formula	symmetry	case	method	computed largest gap near E_F [eV]	computed gap between the highest occupied and lowest unoccupied levels [eV]
Zr2TiGeO8	P1	neutral O vacancy (site 4 of 4), 36-atom cell	r2SCAN	2.689	0.849